First-principles data

intermediate formed during Si–N scission of SiF3-NHBH2 (SiBN model cluster) by OH⁻ in water, 3 further explicit waters, etchant at 1 mol/L, associative path; at this point: adduct; B3LYP-D4/C-PCM; length of the Si–N bond to the leaving group 1.762 Å; internuclear separation R(Si–O) of the new bond 1.673 Å; entering group–reaction centre–leaving group bond angle 122 degrees
the gas-phase ligand exchange PtF6 + In(CH3)3 → Pt(CH3)F5 + In(CH3)2F; transition-state theory with Eckart tunneling on r2SCAN-D4//ωB97X-D3(BJ) (remark: not checked against measurements; in ωB97M-V at 300 °C it's limited by collisions, so only an upper bound; one step's saddle wasn't found in DFT; overstated, as the saddle lies below the reactants; the pair may be trapped as a complex; strong spin-orbit coupling is left out); log₁₀ of the second-order rate constant (cm³ molecule⁻¹ s⁻¹) in the infinite-pressure limit at 100 °C -9.7; log₁₀ of the second-order rate constant (cm³ molecule⁻¹ s⁻¹) in the infinite-pressure limit at 200 °C -9.6; log₁₀ of the second-order rate constant (cm³ molecule⁻¹ s⁻¹) in the infinite-pressure limit at 300 °C -9.6; log₁₀ of the second-order rate constant (cm³ molecule⁻¹ s⁻¹) in the infinite-pressure limit at 400 °C -9.5
amorphous In-Zn oxide (In:Zn = 1:1), O atom (bonded to 4 Zn; 2.79 Å from the defect) at an O vacancy holding one H (charge +1; as H on metal; the missing O was bonded to 1 In and 2 Zn; nearest metals Zn at 1.8 Å, In at 2.1 Å, Zn at 2.4 Å, Zn at 3.4 Å and Zn at 3.5 Å); HSE06 on r2SCAN geometries (remark: such values missed their lab check; a learned potential made the glass; the structure isn't a minimum in HSE06); ¹⁷O quadrupolar coupling constant C_Q 3.24 MHz
hydroxylated m-HfO2(-111) with 2.3 terminal and 2.3 bridging OH groups per nm², band of the O-H stretch of hydrogen-bonded OH bonded to two Hf (the higher in wavenumber of 2 such; one mode per cell) at the reacting site after the step O-H* + MoOCl4 → O-MoOCl3* + HCl, slab model with a cell area of 1.3 nm²; rev-vdW-DF2 (remark: not checked against measurements; other bonds also changed, which the equation doesn't show; the product may have lower forms); IR intensity per cell with the field normal to the surface 62 km/mol
beta-silicon nitride, Ir-for-Si substitution, charge -2, spin 1/2, about C1 symmetry, nucleus: Ir with 5 N at 2.01 to 2.43 Å, part of the defect and with the most spin; HSE06 (remark: the ground state is unsure); site spin magnetisation (Voronoi-cell integration) 0.641 electrons; s contribution to the site's PAW-sphere spin magnetisation 0.076 electrons; net p-electron spin within the atom's projector augmented-wave sphere 0.014 electrons; d-orbital spin population in the atom's PAW sphere 0.547 electrons; f-orbital spin population in the atom's PAW sphere 0.001 electrons
Co substituting for Ni at the Σ7 (321)[-111] symmetric tilt grain boundary in CsCl-type NiAl, replacing Ni at the most open boundary site, coverage of one solute atom per 0.92 nm²; r²SCAN (remark: not checked against measurements); segregation energy from substitutional solution in the NiAl bulk (negative when the solute is bound) 0.07 eV
gas-phase oxidative addition Cu(acac) + N2H4 → Cu(acac)(NH2)2, acac: acetylacetonate; r2SCAN-D4//ωB97X-D3(BJ) (remark: the same calculation in ωB97M-V missed its lab check on activation energies; spin-contaminated); 298 K activation enthalpy for the singlet channel measured from the separated-reactant asymptote -30.6 kJ/mol
bare (111)-oriented rhodium surface, ordered monolayer of the carboxylic acid C11H5F17O2 (R-COOH → RCOO* + ½ H2, R = 1H,1H,2H,2H-perfluorodecyl), molecular coverage 3.22 nm⁻², 2 per periodic cell; optB88-vdW on rev-vdW-DF2 geometries (remark: not checked against measurements); grafting energy per molecule from the vapour onto the ungrafted surface (favourable when negative) -1.99 eV
gaseous cyclo[CH2CH2CHCHCHCHCHCH], 10 Pa diluted in 100 Pa N2; unimolecular rate theory on CCSD(T)//PBE0-D3(BJ) (remark: the same calculation in ωB97M-V missed its lab check on main-group rates; faster routes may be missing); log10 of an upper bound on the total one-step unimolecular decomposition rate in s⁻¹ at 100 °C -18.0; log10 of an upper bound on the total one-step unimolecular decomposition rate in s⁻¹ at 200 °C -10.7; log10 of an upper bound on the total one-step unimolecular decomposition rate in s⁻¹ at 300 °C -5.9; log10 of an upper bound on the total one-step unimolecular decomposition rate in s⁻¹ at 400 °C -2.5; minimum possible temperature for the overall single-step unimolecular decomposition rate to reach 0.01 s⁻¹ 415 °C
gaseous TiCl3(dmp), name: trichloro(3-dimethylaminopropyl)titanium; PBE0-D3(BJ)//ωB97X-D3(BJ) (remark: not checked against measurements; the ion is at best metastable); adiabatic ionization energy (AIE) 7.92 eV
substitutional Ga at the Σ9 (221)[1-10] symmetric tilt grain boundary of fcc Al, 80-site bicrystal (narrowest width 5.6 Å, GBs 14 Å apart) with one Ga per 0.48 nm² of GB, stretched normal to the GB plane at 0 K with the lateral cell vectors frozen; RPBE (remark: not checked against measurements; the clean boundary rearranged before its highest stress; too small to tell from the scatter between runs); segregation-induced change in ideal GB tensile strength relative to the clean GB -2.5 %
SiHCl3(ads) → SiCl3(ads) + H(ads) on NbSi2(10-12) (Si termination, Cl precoverage 9.1 nm⁻²), periodic surface cell of 1.53 square nanometres; RPBE//rev-vdW-DF2 (remark: the surface itself rearranges; the layer rearranges into a lower form than its reference; an adsorbed state may be short-lived; the layer has a lower arrangement that the search missed; counts from the reactant's rearranged layer; the top may be too high, as its layer is in a higher form than the reactant's; the search may have missed a lower arrangement of the layer; may include a further rebuilding of the surface; the reactant is unbound in this method, so this means little); barrier height from the adsorbed reactant to the transition state 2.83 eV
gaseous FeF(CO)4, name: tetracarbonylfluoroiron; G0W0@ωB97X-D3(BJ)//ωB97X-D3(BJ) (remark: not checked against measurements); binding energy of the occupied level numbered 1 from the HOMO, degenerate sets counted once 8.3 eV; binding energy of the occupied level numbered 2 from the HOMO, degenerate sets counted once 8.7 eV; binding energy of the occupied level numbered 3 from the HOMO, degenerate sets counted once 9.1 eV; binding energy of the occupied level numbered 4 from the HOMO, degenerate sets counted once 9.4 eV; binding energy of the occupied level numbered 5 from the HOMO, degenerate sets counted once 9.6 eV; binding energy of the occupied level numbered 6 from the HOMO, degenerate sets counted once 9.9 eV
bare α-Al2O3(0001), F atom (bonded to C, and to Al of the surface) of intact adsorbed CH3F, coverage 0.73 per nm²; r2SCAN ΔSCF on r2SCAN+rVV10 geometries (remark: its lab check passed, but had no case like this; less sure, as electrons probably drifted into a level that the hole pulls down); E_B(F 1s) (adsorbate-free surface E_vac = 0, calibrated to one experimental line) 693.99 eV
cubic yttrium oxide [No. 206], complex of a Ca-for-Y substitution and a Hf-for-Y substitution, charge -1, spin 1/2, on the Y site with 6 O at a mean 2.28 Å and the Y site with 6 O at a mean 2.28 Å, about C1 symmetry, nucleus: Y with 6 O at 2.27 to 2.35 Å, with the most spin; HSE06 (remark: hardly checked against measurements for such a metal; the orbital term is left out, and may be large; the isotropic part lacks core polarization); ⁸⁹Y isotropic hyperfine coupling constant -45.4 MHz; anisotropic ⁸⁹Y hyperfine parameter b (A∥ = a + 2b) -2.06 MHz
N vacancy close to the GaN(0001)/Al2SiO5 interface, 6.2 Å deep in GaN from interface 2, the N-polar (000-1) face of GaN in contact with Al2SiO5, 4-fold Ga coordinated; HISS (remark: one site in one model; the same calculation in HSE06 missed its lab check); trap energy E_T − E_V for the +3/+1 transition, with respect to the GaN valence band 0.81 eV; trap energy E_T − E_V for the +1/0 transition, with respect to the GaN valence band 3.48 eV; trap energy E_T − E_V for the 0/-1 transition, with respect to the GaN valence band 3.55 eV
self-trapped holes (a peroxide at charge +2) in amorphous In-Ga-Zn oxide (In:Ga:Zn = 1:1:2), on atoms within a few Å of an O site at the top of the valence band, originally bonded to Zn at 1.95 Å, Zn at 2.02 Å, In at 2.12 Å, In at 2.35 Å, Fermi level at the conduction band minimum, against the perfect film; DD-PBE0 (remark: a learned potential made the glass; not checked against measurements, and a related check on crystals missed; one site in one model); defect formation energy, q = +2 4.18 eV
SiCl adsorbed on Ni-terminated δ-Ni2Si(100) (axes b < a < c) precovered with 3.8 SiCl per nm², periodic surface cell of 1.05 square nanometres; rev-vdW-DF2; d_min(Si–Ni), adsorbate Si to surface Ni 2.20 Å; shortest Si(adsorbate)–Si(surface) bond length 2.71 Å; intramolecular Si–Cl bond length of the adsorbed species 2.08 Å
GaAs(110) slab with a single H adsorbed on every top-layer As and a single OH on every top-layer Ga, band of the torsion of OH bonded to Ga (the highest in wavenumber of 3 such; one mode per cell) at the reacting site after the step O-H* + MoO2Cl2 → O-MoO2Cl* + HCl, slab model with a cell area of 1.4 nm²; GGA-PBEsol (remark: not checked against measurements; the product may have lower forms; rough, from few k-points); integrated IR absorption intensity per cell, summed over both in-plane polarisations 29 km/mol
germanium, complex of a substitutional As dopant and F at an interstitial site, at the measured lattice, charge 0, C3v symmetry, atom: the defect's F, with 4 Ge as neighbours; r²SCAN (remark: the cell may be too small); highest single-atom vibrational wavenumber with all other atoms frozen 311 cm-1; single-atom vibrational frequency along the axis of intermediate stiffness with all other atoms frozen 226 cm-1; single-atom vibrational frequency in the softest direction with all other atoms frozen 225 cm-1
pre-reaction complex of the gas-phase ligand exchange RuO(CH3)2F2 + Al(CH3)3 → RuO(CH3)3F + Al(CH3)2F, multiplicity = 1; ωB97X-D3(BJ); r(Al–F) for the bond made in the reaction 1.93 Å; MBO(Al–F) for the bond formed during the reaction 0.36
Ga-Zn-O in the amorphous phase (Ga:Zn at. ratio 5:1), O atom (bonded to 2 Ga and 1 Zn; 3.71 Å from the defect) at an O vacancy holding one H (charge -1; as H on metal; the missing O was bonded to 3 Ga; nearest metals Ga at 1.8 Å, Ga at 1.8 Å, Ga at 1.9 Å, Zn at 3.6 Å and Ga at 3.6 Å); r²SCAN (remark: not checked against measurements; a learned potential made the glass; metals trap two of the electrons; without the cell's charged background, about 0.2 eV higher per unit of positive charge; with the core hole its sign may differ); initial-state oxygen 1s core-electron binding energy minus its mean value in the film without defects -0.30 eV; initial-state contribution to the O 1s binding energy shift, referenced to the same atom with no defect present -0.01 eV
dmap adsorbed on Al/Cu-terminated η2-CuAl(001) (axes b < c < a), dmap: 1-dimethylamino-2-propoxide; rev-vdW-DF2; net charge of the adsorbed species by Bader analysis -1.01 e; ΔΦ_ads at an area of 1.23 nm² per adsorbate -1.14 eV; highest harmonic wavenumber of the adsorbate 3025 cm-1
rock-salt MgO with 4 Sc for Mg and 2 Mg vacancies per 16 formula units, minimum-energy configuration among those examined, no residual stress, sp. gr. C2/m; HSE06 on r2SCAN+rVV10 geometries (remark: not checked against measurements); calculated bandgap 6.26 eV